With TPSSh, we obtain for rhombohedral O12 Sc6 W1 (space group R-3) ([1-100], [0001] shear strain component = +3.6%) a theoretical E_g of 4.23 eV.